RuAl (space group Pm-3m), point defect Cr_{Al} by r²SCAN (remark: not checked against measurements; it's magnetic in only some functionals; its electronic state is unsure) -> E_f − E_f,min for Cr sites, Ru-rich limit bounded by zero native defect formation energy 0.00 eV, E_f − E_f,min for Cr sites, Al-rich limit bounded by zero native defect formation energy 0.68 eV, defect formation energy relative to the lowest-energy Cr site, with chemical potentials halfway between their extremes 0.00 eV
NiSi (space group Pnma), point defect Cr_{Si} by PBEsol (remark: not checked against measurements) -> E_f − E_f,min for Cr sites, Ni-rich limit bounded by zero native defect formation energy 0.00 eV, E_f − E_f,min for Cr sites, Si-rich limit bounded by zero native defect formation energy 3.84 eV, defect formation energy relative to the lowest-energy Cr site, with chemical potentials halfway between their extremes 1.78 eV
Al3Sc (space group Pm-3m), point defect Cr_{Sc} by r²SCAN (remark: not checked against measurements) -> E_f − E_f,min for Cr sites, Al-rich limit bounded by zero native defect formation energy 0.00 eV, E_f − E_f,min for Cr sites, Sc-rich limit bounded by zero native defect formation energy 2.12 eV, defect formation energy relative to the lowest-energy Cr site, with chemical potentials halfway between their extremes 0.39 eV
MoSi2 (space group I4/mmm), point defect Cr_{Mo} by r²SCAN (remark: not checked against measurements) -> E_f − E_f,min for Cr sites, Mo-rich limit bounded by zero native defect formation energy 2.23 eV, E_f − E_f,min for Cr sites, Si-rich limit bounded by zero native defect formation energy 0.00 eV, defect formation energy relative to the lowest-energy Cr site, with chemical potentials halfway between their extremes 0.00 eV